With GGA-PBEsol, we obtain for the barium magnesium sulfide Ba2MgS3 [Immm] (remark: doubtful) an orientationally averaged effective hole mass (harmonic average) of 0.728 m_e. With GGA-PBEsol, we obtain for intermetallic BaSrPdAg [Amm2] a lowest q = 0 optical phonon frequency ν_opt (minus sign if imaginary) of 63.75 cm-1. With OFR2, we obtain for Mg2Cd3S5 [I-4m2] a calculated bandgap of 1.98 eV. Calculations on Hf2CO [P4/nmm] with HSE yield a lowest q = 0 optical phonon frequency ν_opt (minus sign if imaginary) of 81.08 cm-1. With RS-DDH, we obtain for Li3AgBr3I [Cm] a calculated bandgap of 5.54 eV. With DFT-LDA, we obtain for HfSiS4 [I41/amd] (remark: doubtful: it includes the strain energy of another functional's geometry) a formation energy from the elements of -1.15 eV per atom. Calculations on the palladium ruthenium silicide PdRu7Si4 [I-42m] with PET-OMat-S (machine-learned potential) yield a lowest q = 0 optical phonon frequency ν_opt (minus sign if imaginary) of 108.5 cm-1. Calculations on Cs4OI2 [I4/mmm] with GGA-PBEsol yield a density of 4.173 g/cm³, a mean nearest-neighbor separation of 3.140 angstrom, a lattice constant a of 5.828 angstrom, a lattice constant c of 18.78 angstrom and a mean distance between the Cs site and its first-shell neighbors of 2.864 angstrom. Calculations on Na2Ga2O2SSe [Pm] ((001) in-plane biaxial strain of -2%) with GGA-PBEsol (remark: without LO-TO splitting) yield a highest phonon wavenumber at q = 0 (without LO–TO splitting) of 700 cm-1. Calculations on intermetallic ScIr3 [Pm-3m] (lattice fixed to that of TiIr3) with r²SCAN yield an electronic density of states near the Fermi level (within about 0.2 eV) of 0.917 states/eV per atom and an average band velocity magnitude at E_F of 4.363 10⁵ m/s. With HISS, we obtain for the francium yttrium selenide FrYSe2 [R-3m] (remark: without LO-TO splitting) a highest phonon wavenumber at q = 0 (without LO–TO splitting) of 209 cm-1. With GGA-PBEsol, we obtain for ordered SnSe0.5S0.5 [C2/m] a formation energy from the elements of -0.45 eV per atom. Calculations on CaTeF6 [C2/m] with DD-RSH-CAM yield a calculated direct band gap of 8.708 eV. With RPA@r2SCAN, we obtain for intermetallic TiNi [P4/nmm] a formation energy from the elements of -0.25 eV per atom. Measurements on TiNi (phase not stated) find a formation enthalpy of -67 kJ/mol, or -0.347 eV/atom (298 K). Calculations on the yttrium gallium aluminum nitride YGa6AlN8 [P-42m] with GFN1-xTB (tight binding) (remark: without LO-TO splitting) yield a highest phonon wavenumber at q = 0 (without LO–TO splitting) of 559 cm-1. Calculations on the tantalum oxide Ta6O [C2/m] (external pressure of 10 GPa) with MACE-MPA-0 (machine-learned potential) yield a V/N of 16.1 Å3/atom. Calculations on GaB4P4Sb [I-4] with r²SCAN yield a mean high-frequency relative permittivity of 10.18 and an orientationally averaged refractive index in the long-wavelength limit of 3.191. Calculations on ordered Ga2S2Te0.5Se0.5 [Imm2] with r2SCAN+D3(BJ) yield a calculated direct band gap of 2.534 eV. With r2SCAN+SOC, we obtain for intermetallic ZnRh2In [Fm-3m] an electronic density of states near the Fermi level (within about 0.2 eV) of 0.311 states/eV per atom and an average band velocity magnitude at E_F of 6.977 10⁵ m/s. With r²SCAN, we obtain for ScGeO [P4/nmm] a density of 5.180 g/cm³, a mean nearest-neighbor separation of 2.401 angstrom, a lattice constant a of 2.979 angstrom, a lattice constant c of 9.653 angstrom and a mean distance between the Ge site and its first-shell neighbors of 2.887 angstrom. With Tersoff (force field), we obtain for wurtzite BeO ((10-10) in-plane biaxial strain of +2%) a strain energy E_s of 9.204 meV/atom and an avg. in-plane stress (+ = tension) of 9.642 GPa. With GGA-PBEsol, we obtain for intermetallic MnCu2Al3 [Cmmm] a net spin moment of 0.00 μ_B/atom. Calculations on Sc2Si [Cmcm] with HSE (remark: doubtful: it includes the strain energy of another functional's geometry) yield a formation energy from the elements of -0.68 eV per atom. Calculations on the rubidium silver yttrium chloride RbAg2YCl6 [R-3] with r²SCAN (remark: doubtful) yield an orientationally averaged effective hole mass (harmonic average) of 3.563 m_e.